We ran HSE06 on r²SCAN geometries on an In atom (bonded to 6 O at 2.13 to 2.32 Å) in amorphous In-Zn oxide (In:Zn = 2:1) (defect-free, quenched sample 6) (remark: such values missed their lab check, which had only other elements; a learned potential made the glass) and found that its quadrupole coupling C_Q of ¹¹⁵In is -182 MHz.

When a Si vacancy near the Si3N4/Si(001) interface (3.8 Å into the Si from interface 1, at a site bonded to 4 Si) is calculated with HISS (remark: one site in one model; the defect moves or rebonds away from this site; includes a wider rearrangement of the stack; the carrier is trapped on other atoms nearby; its rebonding leaves an atom further out short of a bond; not converged with the cell's size; the same calculation in HSE06 missed its lab check), the transition level above valence band of Si (0/-1) is 1.03 eV.

We ran HSE06 on r²SCAN geometries on an O atom (bonded to 1 In, 1 Ga and 1 Zn; 3.48 Å from the defect) at an O vacancy with one H 4.0 Å away (charge -1; as H on metal; the missing O was bonded to 2 In and 1 Ga; the metals nearest to the vacant site are Zn at 1.7 Å, In at 2.0 Å, In at 2.5 Å, Zn at 3.0 Å and Ga at 3.5 Å) in melt-quenched amorphous InGaZnO4 (quench rate 270 K/ps) (remark: such values missed their lab check; a learned potential made the glass; it may ionize in a larger cell; metals trap two of the electrons, and in HSE06 such forms are almost never as stable as charge +1; the sign means little, as η is near 1) and found that its quadrupole coupling C_Q of ¹⁷O is 3.87 MHz.

When Ti substituting for Al in rhombohedral perovskite LAO (energetically preferred configuration in each charge state) is calculated with DFT-HSE06 (remark: rough, as the host's stress is far from linear; not checked against measurements), the change in formation energy at a hydrostatic volume change of -1.5% (charge +1, Fermi level at the valence band top) is 105 meV, the change in formation energy at a hydrostatic volume change of +1.5% (charge +1, Fermi level at the valence band top) is -99 meV, the change in formation energy at -2% biaxial strain in the (001) plane (charge +1, Fermi level at the valence band top) is 245 meV, the change in formation energy at +2% biaxial strain in the (001) plane (charge +1, Fermi level at the valence band top) is -116 meV, the change in formation energy at -1% strain under uniaxial stress along [100] in the most favourable orientation (charge +1, Fermi level at the valence band top) is 100 meV and the change in formation energy at +1% strain under uniaxial stress along [100] in the most favourable orientation (charge +1, Fermi level at the valence band top) is 7 meV.

We ran DFT-r2SCAN on a Ga atom (with a share of the trapped electrons; neighbours O at 1.89, 1.91 and 1.96 Å; nearest metal Ga at 2.50 Å; 1.57 Å from the defect) at an O vacancy (charge 0; the missing O was bonded to 3 Ga; nearest metals Ga at 1.6 Å, Ga at 1.6 Å, Ga at 2.9 Å, Zn at 3.7 Å and Ga at 3.7 Å) in amorphous gallium-zinc oxide (5:1 Ga:Zn) (remark: such values missed their lab check; a learned potential made the glass) and found that its quadrupole coupling C_Q of ⁷¹Ga is -28.6 MHz and its field-gradient asymmetry η is 0.35.

When Sc-doped antipolar orthorhombic Pbca Hf0.5Zr0.5O2 with 12.5% Sc on the cation sites and 3.12% charge-compensating O vacancies on the O sites (-2% biaxial strain relative to the polar phase's (111) plane, lowest-energy orientation for this phase, one Hf14Zr14Sc4O62 SQS cell) is calculated with DFT-r2SCAN (remark: not checked against measurements; the polar phase is strongly distorted), the energy relative to the polar Pca21 film is 0.8 meV per formula unit.

When the complex formed by In substituting for Ga and Fe substituting for Ga in gallium(III) nitride (q = 0, S = 5/2, approximate Cs symmetry) is calculated with r²SCAN on HSE06 geometries, the net spin on all the Fe atoms is 3.99 electrons, the net spin on all the Ga atoms is 0.12 electrons, the net spin on all the In atoms is 0.01 electrons and the net spin on all the N atoms is 0.88 electrons.

When a perfect crystal of L12 Al3Sc (normal tension on (210) at 0 K, lateral lattice clamped, no shear, smallest repeating cell (slip-free)) is calculated with DFT-r2SCAN, the mean lateral stress (at the highest normal stress, tension positive) is 7.5 GPa.

When Ir substituting for Zr in baddeleyite (zirconium dioxide) (total spin moment of 4 μB in the +3 charge state and 3 μB in the +2 charge state) is calculated with HISS (remark: the spin is unsure; such values missed their lab check), the emission width at 0 K (electron capture at charge +3) is 0.58 eV.

When the elementary step (CH3)2NNH2* → CH3N(CH2)NH2* + H* on I-covered Mo(110) with 5.3 preadsorbed I atoms per nm² (supercell area of 1.12 nm²) is calculated with harmonic transition-state theory on rev-vdW-DF2 (remark: this method missed its lab check on clean surfaces' barriers; the barrier may be too high, as the path starts above the reactants' lowest state; any barrier to entering the layer is left out; may be too fast, as any rise to the separated fragments isn't counted), the log10 of the reaction probability per collision from the gas (300 °C, if the layer doesn't block it) is -4.3.

When the surface reaction Si2Cl6* → SiCl2SiCl3* + Cl* on silicon-terminated NbSi2(10-12) precovered with 3.3 N(CH3)2/nm² (supercell area of 1.53 nm²) is calculated with harmonic transition-state theory on RPBE//rev-vdW-DF2 (remark: the layer rearranges into a higher form than its reference, and a lower one may exist; the search may have missed a lower arrangement of the layer; getting through the layer probably has a higher barrier; may be too fast, as any rise to the separated fragments isn't counted), the log10 of the reaction probability per collision from the gas (300 °C, if the layer doesn't block it) is -20.5.

When RhCl(CO)2(a) → RhCl(CO)(a) + CO(a) on oxygen-precovered rhodium (211) at 7.5 O nm⁻² (supercell area of 1.07 nm²) is calculated with rev-vdW-DF2 (remark: the barrier may be too high, as the path starts above the reactants' lowest state; the layer rearranges into a higher form than its reference, and a lower one may exist), the Rh-C distance in the transition state (breaking bond) is 2.53 Å, the magnitude of the transition state's imaginary frequency (rigid slab) is 149 cm-1, the net Bader charge on the adsorbate in the transition state is -0.35 e and the zero-point correction to the forward barrier is -0.03 eV.

We ran DFT-HSE06 on an interfacial N dangling bond backed by two Ga and one Al, with F added, in Si3N4 on the polar faces of Al0.25Ga0.75N (1.1 Å deep in Al0.25Ga0.75N, interface 2, N-face (000-1) Al0.25Ga0.75N/Si3N4) (remark: one site in one model; a metastable level; a lower structure may be missing; the carrier is trapped on other atoms nearby; this method missed its lab check) and found that its transition level above valence band of Al0.25Ga0.75N (+1/0) is 1.35 eV.

We ran DD-PBE0 on HSE06 geometries on Ca substituting for Al in α-aluminum oxide (spin-3/2 center with charge +2 and roughly C3 symmetry) (remark: the ground state is unsure) and found that its net spin on all the Al atoms is -0.05 electrons, its net spin on all the Ca atoms is 0.04 electrons and its net spin on all the O atoms is 3.01 electrons.

We ran DFT-HSE06 on (Y, V)-codoped t-HfO2 (P42/nmc) with dopants on 3.12% and 3.12% of cation sites, respectively (unstressed, disorder represented by a single Hf30YVO64 quasirandom cell) (remark: the same calculation in r2SCAN+rVV10 missed its lab check; the tetragonal cell is distorted, and is tetragonal only on average; the cell is held, and may deform if free; linear only in small fields) and found that its mean static permittivity (at fixed strain) is 31.4, its lowest principal static permittivity (at fixed strain) is 18.6, its middle principal static permittivity (at fixed strain) is 33.4 and its highest principal static permittivity (at fixed strain) is 42.1.

We ran DFT-PBEsol on the band of the antisymmetric La-O stretch of O bonded to Hf and three La (mixed with the Hf-O stretch of OH bonded to Hf and two La; skeletal bend at La bonded to eight O; one mode per cell) at the reacting site after the step O-H* + HfCl4 → O-HfCl3* + HCl on hydroxylated h-La2O3(0001) slab carrying 10.0 OH groups per nm² (1.2 nm² surface cell) (remark: such values missed their lab check in r2SCAN+rVV10; one of several forms of this termination; the product may have lower forms) and found that its harmonic wavenumber is 409 cm-1.

We ran LAK on r²SCAN geometries on an O atom (bonded to 3 In and 1 Zn; 2.60 Å from the defect) at interstitial H (charge -1; as a hydroxyl; nearest metals Zn at 2.6 Å, In at 2.8 Å, Ga at 2.8 Å, In at 2.8 Å and Zn at 2.9 Å) in amorphous In-Ga-Zn oxide (In:Ga:Zn = 3:1:2) (remark: such values missed their lab check; a learned potential made the glass; it may ionize in a larger cell; metals trap two of the electrons, and in HSE06 such forms are almost never as stable as charge +1) and found that its quadrupole coupling C_Q of ¹⁷O is -1.87 MHz.

When the reaction Ru(C2H5)Cp(CO)2* → Ru(C2H4)Cp(CO)2* + H* on Ru(10-15) precovered with 11.8 H per nm² (supercell area of 1.69 nm²) is calculated with harmonic transition-state theory on r²SCAN+rVV10//rev-vdW-DF2 (remark: the same calculation in rev-vdW-DF2 missed its lab check on clean surfaces' barriers; the barrier may be too high, as the path starts above the reactants' lowest state; may be too fast, as any rise to the separated fragments isn't counted), the log10 of the forward rate constant in s⁻¹ (200 °C) is -0.8, the log10 of the forward rate constant in s⁻¹ (300 °C) is 1.5, the log10 of the forward rate constant in s⁻¹ (400 °C) is 3.1 and the log10 of the reaction probability per collision from the gas (300 °C, if the layer doesn't block it) is 0.0.

We ran r²SCAN with a full core hole on an O atom (neighbours Ga at 1.83 Å (which has 4 O), Ga at 1.87 Å (4 O), Ga at 1.89 Å (4 O)) in amorphous indium-gallium oxide (1:5 In:Ga) (no defects, quench #4, broadening = 1 eV, energy calibrated to expt. ZnO peak) (remark: such values missed their lab check; a learned potential made the glass) and found that its onset of the O K-edge absorption (where the cross-section reaches 0.25 Mb) is 533.15 eV, its centroid of the O K-edge absorption (over 528 to 548 eV) is 539.03 eV, its peak energy of the O K-edge absorption (1st of 4 peaks) is 535.2 eV, its peak energy of the O K-edge absorption (2nd of 4 peaks) is 538.6 eV, its peak energy of the O K-edge absorption (3rd of 4 peaks) is 543.6 eV and its peak energy of the O K-edge absorption (4th of 4 peaks) is 545.9 eV.

We ran B3LYP-D4/C-PCM with no outer waters on the [Ni(C10H13N2O8)]⁻ anion in water (distorted octahedral, triplet, ligand bound by 2 amine N and 4 carboxyl O, protonated at carboxyl O; ligand, in any protonation state: ethylenediaminetetraacetate) and found that its highest harmonic wavenumber is 3678 cm-1.

We ran harmonic transition-state theory on RPBE//rev-vdW-DF2 on the reaction CH3CH(CH3)NCHCH3* → CH3CH(CH3)NCCH3* + H* on Co/Si-terminated CoSi2(110) and found that its log10 of the forward rate constant in s⁻¹ (200 °C) is 8.4, its log10 of the forward rate constant in s⁻¹ (300 °C) is 9.3, its log10 of the forward rate constant in s⁻¹ (400 °C) is 9.9, its log10 of the backward rate constant in s⁻¹ (300 °C, per site at unit coverages) is 8.6 and its log10 of the reaction probability per collision from the gas (300 °C) is -6.1.

We ran G0W0@ωB97X-D3(BJ)//ωB97X-D3(BJ) on gaseous Ru(CO)4(py) (name: tetracarbonyl(pyridine)ruthenium) (remark: not checked against measurements) and found that its binding energy of occupied level 1 (counted from the highest, with levels of like energy grouped) is 7.4 eV, its binding energy of occupied level 2 (counted from the highest, with levels of like energy grouped) is 7.6 eV, its binding energy of occupied level 3 (counted from the highest, with levels of like energy grouped) is 9.2 eV, its binding energy of occupied level 4 (counted from the highest, with levels of like energy grouped) is 10.6 eV, its binding energy of occupied level 5 (counted from the highest, with levels of like energy grouped) is 11.6 eV and its binding energy of occupied level 6 (counted from the highest, with levels of like energy grouped) is 12.0 eV.

We ran PBEsol on HSE06 geometries on the complex formed by Zr substituting for In and Mg substituting for In in bixbyite indium(III) oxide (charge +1, spin 1/2, on the In site with 6 O at a mean 2.18 Å and the In site with 6 O at a mean 2.19 Å, about C1 symmetry, nucleus: In with 6 O at 2.12 to 2.32 Å, 4.82 Å from the atom with the most spin) (remark: the isotropic part lacks core polarization) and found that its isotropic ¹¹⁵In hyperfine coupling a is -73.6 MHz and its axial ¹¹⁵In hyperfine coupling b (A∥ = a + 2b) is 2.70 MHz.

When HCOOH* → CHOH* + O* on Ir(211) precovered with 9.1 CO/nm² (supercell area of 1.09 nm²) is calculated with harmonic transition-state theory on r²SCAN+rVV10//rev-vdW-DF2 (remark: the same calculation in rev-vdW-DF2 missed its lab check on clean surfaces' barriers; the barrier may be too high, as the path starts above the reactants' lowest state), the log10 of the forward rate constant in s⁻¹ (200 °C) is -2.6, the log10 of the forward rate constant in s⁻¹ (300 °C) is 0.0, the log10 of the forward rate constant in s⁻¹ (400 °C) is 1.9, the log10 of the backward rate constant in s⁻¹ (300 °C, per site at unit coverages) is 8.6 and the log10 of the reaction probability per collision from the gas (300 °C, if the layer doesn't block it) is -10.2.

We ran TASK on vacant Ga site near the interface of pseudomorphic Al0.25Ga0.75N on GaN(0001) (in GaN, 4.2 Å from interface 2 (GaN (000-1), N face, against Al0.25Ga0.75N), 4 N neighbours) (remark: one site in one model; the defect moves or rebonds away from this site; includes a wider rearrangement of the stack; a broken-symmetry spin state; the same calculation in HSE06 missed its lab check) and found that its effective correlation energy U (charge +2) is -0.97 eV.

We ran DFT-HSE06 on an O vacancy with added 2 H near the interface of monoclinic HfO2(001) on amorphous SiO2 (0.2 Å into the monoclinic HfO2 from interface 1) (remark: one site in one model; the defect moves or rebonds away from this site; the passivant doesn't stay bonded at the defect; not checked against measurements) and found that its binding energy (positive if bound) relative to 2 separate atoms of interstitial H 3.2 Å into the amorphous SiO2 (Fermi level at the VBM of monoclinic HfO2) is -1.96 eV and its binding energy (positive if bound) relative to 2 separate atoms of interstitial H 3.2 Å into the amorphous SiO2 (Fermi level at mid-gap of monoclinic HfO2) is -1.96 eV.

When an O atom (bonded to 3 In and 1 Ga at 2.00 to 2.36 Å) in amorphous In-Ga-Zn oxide (In:Ga:Zn = 10:1:1) (defect-free, quenched sample 6) is calculated with HSE06 on r²SCAN geometries (remark: such values missed their lab check; a learned potential made the glass), the quadrupole coupling C_Q of ¹⁷O is 1.74 MHz.

When Ag substituting for Al in aluminum nitride (charge state +1, total spin 3/2, approximate point group C3v) is calculated with DD-PBE0 on HSE06 geometries, the net spin on all the Ag atoms is 0.56 electrons, the net spin on all the Al atoms is 0.04 electrons and the net spin on all the N atoms is 2.39 electrons.

When gaseous ZnMe(OiPr) (name: isopropoxo(methyl)zinc) is calculated with binary-encounter-Bethe (BEB) theory on G0W0 levels//ωB97X-D3(BJ) (remark: not checked against measurements), the electron energy at the peak of the ionization cross section is 82 eV.

We ran DFT-r2SCAN on Hf solute at a Σ17 [001](410) symmetric tilt GB in fcc Cu (Cu substitutional site, 2.7 Å off the boundary plane, 1 solute/0.79 nm²) (remark: this method missed its lab check) and found that its segregation energy from a substitutional site in bulk Cu (negative if bound) is -0.30 eV.

We ran r²SCAN+rVV10 on the etch step (*O)2(*SiCl)SiCl + Cl2(g) → (*O)2SiCl2 + *SiCl2 (Cl2 breaking the Si-Si dimer bond; O inserted in two of its back bonds) on Si(100)-(2×1), with one Cl on each dimer atom (1.18 nm² cell) (remark: not checked against measurements) and found that its adsorption energy before reaction (negative if bound) is -0.16 eV and its reaction energy (from the separated reactants to the product) is -2.90 eV.

When the band of the bend of OH bonded to Hf and Si (one mode per cell) at the reacting site after the step Hf-O-H* + TiCl4 → Hf-O-TiCl3* + HCl (earlier: HfCl4 binds at O-H and loses Cl as HCl, then H2O replaces the grafted group's Cl with OH, releasing HCl (three times)) on hydroxylated α-cristobalite SiO2(101) (single silanols, 4.9 OH/nm²) (1.6 nm² surface cell) is calculated with rev-vdW-DF2 (remark: such values missed their lab check in r2SCAN+rVV10; the product may have lower forms), the harmonic wavenumber is 1103 cm-1.